Computed values

* WC-type molybdenum mononitride: PBEsol+DMFT highest long-lived on-site d-electron moment in the paramagnetic (PM) phase 0.092 μB, max. instantaneous d moment 1.698 μB, quasiparticle mass renormalization 1.114
* V2Zn5Pt [C222]: HSE12s (remark: doubtful: the cell isn't fully relaxed) theoretical E_gap 0.0 eV
* tetragonal CdCuZn2 [P4/mmm, No. 123]: r2SCAN ρλ product along [001] 12.54 10⁻¹⁶ Ω m²
* orthorhombic IrRh2Al3 [Cmmm, No. 65]: r2SCAN ρ(300 K) 5 uOhm cm